Computed values

## tetragonal V5CrRu2 (space group I4/mmm)
r2SCAN meta-GGA results
ρλ product along the least favorable axis: 17.1 ×10⁻¹⁶ Ω m²
spin polarization of the current: -32 %

## orthorhombic Co6Ni5Rh (space group Cmmm)
r2SCAN meta-GGA results
ρλ product along the least favorable axis: 9.40 ×10⁻¹⁶ Ω m²
spin polarization of the current: 56 %

## rhombohedral NiTeS2 (space group R-3m)
r2SCAN meta-GGA results
ρλ product along the least favorable axis: 21.8 ×10⁻¹⁶ Ω m²

## tetragonal BaCu8As4 (space group I4/m)
r2SCAN meta-GGA results
ρλ product along the least favorable axis: 41.3 ×10⁻¹⁶ Ω m²

## rhombohedral Zr2GaC (space group R-3m)
r2SCAN meta-GGA results
ρλ product along the least favorable axis: 38.4 ×10⁻¹⁶ Ω m²

## Mn3Co2 (space group R-3m)
r2SCAN meta-GGA results
ρλ product along the least favorable axis: 20.9 ×10⁻¹⁶ Ω m²

## Ba2Sr3As3 (space group P63/mcm)
r2SCAN+rVV10 results
ρλ product along the least favorable axis: 417 ×10⁻¹⁶ Ω m²
spin polarization of the current: -28 %

## orthorhombic TiNb2Si6 (space group C222)
r2SCAN meta-GGA results
ρλ product along the least favorable axis: 24.4 ×10⁻¹⁶ Ω m²

## tetragonal Ni7GeP2 (space group I4/mmm)
r2SCAN meta-GGA results
ρλ product along the least favorable axis: 26.8 ×10⁻¹⁶ Ω m²
spin polarization of the current: 28 %

## Hf2TiRh3 (space group P-3m1)
r2SCAN meta-GGA results
ρλ product along the least favorable axis: 7.11 ×10⁻¹⁶ Ω m²

## tetragonal Ba2MgPd4In3 (space group P-4m2)
r2SCAN meta-GGA results
ρλ product along the least favorable axis: 23.8 ×10⁻¹⁶ Ω m²

## HfTiSbAs (space group P-3m1)
r2SCAN meta-GGA results
ρλ product along the least favorable axis: 50.0 ×10⁻¹⁶ Ω m²

## sudburyite (palladium antimonide) (space group P6_3/mmc)
r2SCAN meta-GGA results
ρλ product along the least favorable axis: 10.4 ×10⁻¹⁶ Ω m²

## tetragonal La4CoZn3 (space group P4/mmm)
r2SCAN meta-GGA results
ρλ product along the least favorable axis: 30.2 ×10⁻¹⁶ Ω m²
spin polarization of the current: 10 %

## orthorhombic Sr3AuSi2 (space group Pnma)
r2SCAN meta-GGA results
ρλ product along the least favorable axis: 195 ×10⁻¹⁶ Ω m²

## monoclinic Pd8Ga2Sn (space group C2/m)
r2SCAN meta-GGA results
ρλ product along the least favorable axis: 15.5 ×10⁻¹⁶ Ω m²

## hexagonal Zr6CuP2 (space group P-62m)
r2SCAN meta-GGA results
ρλ product along the least favorable axis: 25.8 ×10⁻¹⁶ Ω m²

## orthorhombic CaAu2Si (space group Cmcm)
r2SCAN meta-GGA results
ρλ product along the least favorable axis: 30.6 ×10⁻¹⁶ Ω m²

## monoclinic Ti3FeRh4 (space group C2/m)
r2SCAN meta-GGA results
ρλ product along the least favorable axis: 25.6 ×10⁻¹⁶ Ω m²
spin polarization of the current: 30 %

## trigonal ScZrAu2Zn2 (space group P-3m1)
r2SCAN meta-GGA results
ρλ product along the least favorable axis: 16.2 ×10⁻¹⁶ Ω m²
spin polarization of the current: 8 %

## alpha-cobalt (space group P6_3/mmc)
r2SCAN meta-GGA results
ρλ product along the least favorable axis: 7.47 ×10⁻¹⁶ Ω m²
spin polarization of the current: 50 %

## tetragonal Ti2MnCo5B2 (space group P4/mbm)
r2SCAN meta-GGA results
ρλ product along the least favorable axis: 51.8 ×10⁻¹⁶ Ω m²
spin polarization of the current: 41 %

## ZrInAl (space group I41/amd)
r2SCAN meta-GGA results
ρλ product along the least favorable axis: 35.9 ×10⁻¹⁶ Ω m²

## dhcp aluminum
r2SCAN meta-GGA results
ρλ product along the least favorable axis: 6.14 ×10⁻¹⁶ Ω m²

## trigonal Zr6CN2 (space group P-31m)
r2SCAN meta-GGA results
ρλ product along the least favorable axis: 21.5 ×10⁻¹⁶ Ω m²
spin polarization of the current: 36 %

## Y2Pd4CuP3 (space group P-4m2)
r2SCAN meta-GGA results
ρλ product along the least favorable axis: 39.4 ×10⁻¹⁶ Ω m²

## rhombohedral ZnPt3O8 (space group R-3m)
r2SCAN+rVV10 results
ρλ product along the least favorable axis: 96.9 ×10⁻¹⁶ Ω m²
spin polarization of the current: -100 %

## orthorhombic CuPSe2 (space group Pnma)
r2SCAN meta-GGA results
ρλ product along the least favorable axis: 83.8 ×10⁻¹⁶ Ω m²

## BaPtAl (space group P4/nmm)
r2SCAN+rVV10 results
ρλ product along the least favorable axis: 56.1 ×10⁻¹⁶ Ω m²

## rhombohedral Ti8C3ON4 (space group R-3m)
r2SCAN meta-GGA results
ρλ product along the least favorable axis: 11.8 ×10⁻¹⁶ Ω m²

## hexagonal Nd2Ni12P7 (space group P-6)
r2SCAN meta-GGA results
ρλ product along the least favorable axis: 56.3 ×10⁻¹⁶ Ω m²

## tetragonal YHgIn2 (space group P4/mmm)
r2SCAN meta-GGA results
ρλ product along the least favorable axis: 15.7 ×10⁻¹⁶ Ω m²